Calculations on the ligand transfer F* + AlCl(CH3)2 → Cl* + AlF(CH3)2, which hands Cl to a top Al atom (originally bonded to 6 F) on 6-fold site of α-AlF3(01-12) (periodic surface cell, 1.92 nm² in area) with RPBE//r²SCAN+rVV10 (remark: not checked against measurements) yield a pre-reaction adsorption energy, negative for a bound state of -1.13 eV, an E_rxn, isolated reactants to isolated products of 0.21 eV, a reaction energy with products still adsorbed, relative to the separated reactants of -1.33 eV and an E_des(product) of 1.54 eV.

Calculations on Ruddlesden-Popper Ca3Sn2O7 (stress-free, space group Cmc21, the ideal Ruddlesden-Popper cell's axes a ≤ b) with LDA (remark: the same calculation in r2SCAN+rVV10 missed its lab check) yield a soft-mode frequency (E ∥ a) of 179 1/cm, a soft-mode frequency along the b axis of 179 1/cm, an ω_soft (E ∥ c) of 95 1/cm, a soft-mode fraction of the ionic dielectric constant along a of 0.17, a soft-mode fraction of the ionic dielectric constant along b of 0.17 and a soft-mode fraction of the ionic dielectric constant along c of 0.13.

Calculations on gaseous MnCl(CO)5 (name: pentacarbonylchloromanganese) with binary-encounter-Bethe (BEB) theory on Hartree-Fock orbitals with an ωB97M-V threshold (remark: not checked against measurements; its ionization threshold is unsure; Hartree-Fock's electronic state may differ from DFT's) yield a total electron impact ionisation cross-section at 10 eV of 0.346 Å², a total electron impact ionisation cross-section at 12 eV of 0.956 Å², a total electron impact ionisation cross-section at 15 eV of 2.26 Å², a total electron impact ionisation cross-section at 20 eV of 4.65 Å², a total electron impact ionisation cross-section at 30 eV of 10.3 Å² and a total electron impact ionisation cross-section at 50 eV of 16.1 Å².

With HSE06 ΔSCF on r²SCAN+rVV10 geometries, we obtain for an F atom (bonded to Ta; F-Ta 1.87 Å; one of 4 alike) of intact adsorbed TaF5 on amorphous SiO2 surface at a coverage of 4.1 OH per nm² (at a coverage of 0.69/nm²) (remark: not checked against measurements; one small patch, and a learned potential made the glass; the surface is metastable, as it has a lower form) a ΔBE(F 1s) vs. F bonded to Ta at 1.84 Å in TaF5(g) of -1.99 eV.

With r²SCAN+rVV10, we obtain for H-terminated Si(111) (one H per top Si atom) with 1.7 HF per nm² adsorbed (periodic surface cell, 1.15 nm² in area) (remark: a rebuilt layer, which a real surface needn't reach; from a provisional projection) an average F–Si ICOHP of added F bonded to 1 Si of -8.30 eV and a mean F-Si bond order (ICOBI) for added F bonded to 1 Si of 0.67.

Calculations on H-atom loss on electron ionization of gaseous GeH2Br2 (products: GeHBr2⁺ + H + 2 e⁻) with r²SCAN-D4//ωB97X-D3(BJ) (remark: not checked against measurements) yield a minimum energy thermochemically required for the reaction at 0 K of 11.20 eV.

With r²SCAN+rVV10//rev-vdW-DF2, we obtain for *C2H5 → *CH3 + *CH2 on the Si-terminated (111) facet of CoSi2 (remark: not checked against measurements) a surface reaction energy ΔE, each adsorbate in its own cell of 0.04 eV.

Calculations on the gas-phase dissociative electron attachment e⁻ + ZrCpMe → ZrCp⁻ + CH3 with r²SCAN-D4//ωB97X-D3(BJ) (remark: not checked against measurements) yield a minimum energy thermochemically required for the reaction at 0 K of 2.18 eV.

Calculations on wurtzite-type AlN with antimony substituted on 8.33% of the cation sites (unstressed, disorder represented by a single Al44Sb4N48 quasirandom cell) with PBEsol (remark: not checked against measurements) yield a unit-cell dimension a of 3.151 Å and a unit-cell parameter c of 5.095 Å.

Calculations on a Cl_Si center in Ru2Si (space group Pnma, #62) with RPBE + defect scattering theory (remark: not checked against measurements) yield an orientationally averaged specific residual resistivity (dilute limit) of 18.8 μΩ cm per at.%.

Calculations on gaseous Ru(CO)2(NCMe) (name: (acetonitrile)dicarbonylruthenium) with ωB97M-V//ωB97X-D3(BJ) (remark: not checked against measurements) yield an AIE of 6.13 eV.

Calculations on an O atom (bonded to 2 Ga and 1 Zn; 3.11 Å from the defect) at an O vacancy (charge +2; the missing O was bonded to 1 Ga and 2 Zn; nearest metals Ga at 2.5 Å, Zn at 2.8 Å, Zn at 2.9 Å, In at 3.0 Å and Ga at 3.7 Å) in reduced-density amorphous InGaZnO4 (ρ = 4.75 g cm⁻³) with HSE06 on r²SCAN geometries (remark: such values missed their lab check; a learned potential made the glass) yield a ¹⁷O quadrupolar coupling constant C_Q of 6.42 MHz.

Calculations on an N atom (in C6H16N, which has no bond to the surface; bonded to H and 3 C; donating an H bond to O) of reacted NEt3 (turned into C6H16N (with H from the slab, with no bond to the surface)) on TiN(111), with a full layer of O in the places of the next N, and H on one O in three (coverage 1.08 per nm²) with r²SCAN ΔSCF on r²SCAN+rVV10 geometries (remark: its lab check passed, but had no case like this; an idealized termination; other products may be lower) yield an initial-state contribution to the N 1s core-level shift relative to the substrate peak of 3.26 eV.

With DD-PBE0 on HSE06 geometries, we obtain for interstitial N in β-Ga2O3 (space group C2/m) (charge +1, spin 1, about Cs symmetry) a total spin population on the Ga atoms of 0.10 electrons, a total spin population on the N atoms of 1.08 electrons and a total spin population on the O atoms of 0.83 electrons.

With B2GP-PLYP-D3(BJ)//ωB97X-D3(BJ), we obtain for the gas-phase dissociative ionization e⁻ + AlMe2(NCO) → AlMe(NCO) + CH3⁺ + 2 e⁻ (remark: not checked against measurements) a minimum energy thermochemically required for the reaction at 0 K of 13.28 eV.

Calculations on the reaction Ta(NMe2)5 → C10H29N5Ta* + H* (by C-H scission; Ta(NMe2)5 = pentakis(dimethylamido)tantalum) at a full inhibitor layer of bis(dimethylamino)dimethylsilane (bound by SiMe2(NMe2)2 → SiC6H17N2* + ½ H2; 1.9 per nm²), less one molecule per cell, on bare ruthenium(0001) (1.57 nm² of surface per supercell) with rev-vdW-DF2//r²SCAN+rVV10 (remark: not checked against measurements) yield a transition-state level, with the zero of energy at the separated reactants of -0.50 eV, a transition-state energy relative to the adsorbed state of 0.54 eV, a ΔETS = ETS(with inhibitor) − ETS(without inhibitor), best site on each surface of 0.96 eV and a reaction energy from the separated reactants to the adsorbed products of -1.05 eV.